crystal & system & functional & remark & result \\
\hline
AlN & defect pair of a substitutional oxygen impurity at the nitrogen site and a substitutional zirconium impurity at the aluminum site (O$_{N}$–Zr$_{Al}$), q = -2 & r²SCAN & such values missed their lab check, which had only other elements & initial-state Al 2p binding-energy shift from the perfect crystal (one atom 2.0 Å from the defect's centre, the lower in value of 2 sorts there) -1.07 eV; initial-state Al 2p binding-energy shift from the perfect crystal (one atom 2.0 Å from the defect's centre, the higher in value of 2 sorts there) -0.85 eV; initial-state Al 2p binding-energy shift from the perfect crystal (one atom 2.5 Å from the defect's centre) -1.25 eV; initial-state Al 2p binding-energy shift from the perfect crystal (one atom 2.9 Å from the defect's centre) -0.81 eV; initial-state Al 2p binding-energy shift from the perfect crystal (one atom 3.1 Å from the defect's centre, the lower in value of 2 sorts there) -0.98 eV; initial-state Al 2p binding-energy shift from the perfect crystal (one atom 3.1 Å from the defect's centre, the higher in value of 2 sorts there) -0.70 eV \\
sapphire (Al$_2$O$_3$) & defect pair of a substitutional carbon impurity at the aluminum site and a substitutional hafnium impurity at the aluminum site (C$_{Al}$–Hf$_{Al}$), q = +2 & r²SCAN & such values missed their lab check, which had only other elements & initial-state Al 2p binding-energy shift from the perfect crystal (mean over 2 atoms 3.2 Å from the defect's centre) 0.38 eV; initial-state Al 2p binding-energy shift from the perfect crystal (mean over 3 atoms 3.8 Å from the defect's centre) 0.98 eV \\